Simulation summary

r2SCAN+D3(BJ) gives a 2D sheet of Cd2MgCl6 (space group P-31m, No. 162) (1L nanosheet) an energy of cleavage of 0.19 J/m2. PBEsol predicts that CoNiSi2 (space group Pmn21) (remark: doubtful: it includes the strain energy of another functional's geometry) has a ΔEf of -0.60 eV/atom. r2SCAN predicts that Ge substituting for In in zinc-blende InP (space group F-43m) (1 in 27) (remark: doubtful) has a ΔE_sub of 1.49 eV. r2SCAN gives a neutral Ti antisite on the Zr site (next to 6 Pt, 5 Si, 2 Ti and 2 Zr) in Pt4TiZr3Si4 (space group Pm, No. 6) (supercell size: 24 atoms) an electronic density of states near the Fermi level (within about 0.4 eV) of 0.315 states/eV per atom. r2SCAN+rVV10 gives neutral interstitial W in MoW2NbS8 (space group P-6m2, No. 187) (36-atom cell, chemical potentials of the pure elements) (remark: doubtful: the cells may differ in a second way, such as a distortion that only some of them made, so their differences needn't come from the stated change) a ΔEf of 3.28 eV. HSE06@PBE predicts that a S substitutional on Te (site 2 of 6) in a sheet of InBi2SbTe6 (substituted fraction x = 1/12) has a calculated widest DOS gap near the Fermi level EF of 0.729 eV and a calculated E_LUMO − E_HOMO of 0.729 eV. PET-OMAD-S (machine-learned potential) predicts that Li4Zn4AsP3 (space group P-43m) has an incompressibility of 65 GPa. PBE predicts that the (001) bcc elemental iron surface (8.5 Å thick film) has a nearest-neighbor distance averaged over all atoms of 2.453 Å, a slab thickness between the outermost nuclei of 7.169 Å and a minimum distance between any two atoms of 2.442 Å. PBE+D3 predicts that the (100) PbSi2C3 surface (space group Imm2, No. 44) (9.8 Å thick film) has a calculated energy gap of 0.20 eV. LDA predicts that a neutral Se antisite on the Te site (site 1 of 2) in Ge7SeTe6 (space group R3, No. 146) (28-atom cell, chemical potentials of the pure elements) (remark: doubtful: it includes the strain energy of another functional's geometry) has a ΔEf of -0.11 eV. AM05 gives SnPt3PdTi4Si3 (space group R3m, No. 160) a directionally averaged hole effective mass (harmonic mean) of 0.766 mₑ. TPSS gives a sheet of HfZrSeS3 an IP of 6.23 eV. MEAM (force field) predicts that the (111) surface of Cu (space group Fm-3m) (8.4 Å film) has a surface energy γ of 1.17 J/m2. Experimentally, Cu (Fm-3m) has a mean surface energy of 1.65 J/m². PET-OMAD-S (machine-learned potential) predicts that In5P3Sb2 (space group I-4m2) has a C44 of 30.26 GPa, a ν (Hill average) of 0.314, a Vickers hardness predicted by an empirical model of 3.430 GPa, a polycrystalline longitudinal elastic wave velocity vl of 3.998 km/s, a polycrystalline transverse sound velocity of 2.080 km/s and a ΘD (elastic) of 226.1 K. r2SCAN+D3(BJ) gives a 2D sheet of 2H-stannic sulfide (2L) an E_vac − E_CBM of 5.21 eV. Measurements on SnS2 (P-3m1) find an electron affinity of 4.16 eV (single crystal, 300 K, slight surface contamination, possible band bending, XPS and IPES). PET-OMat-S (machine-learned potential) predicts that the (100) CuNiCo surface (space group Imm2, No. 44) (4.9 Å thick film) has a surface energy γ of 2.18 J/m2.